Sn2S5 in C2/m by PET-MAD-S 1.6 (machine-learned potential) → E_form -0.05 eV atom⁻¹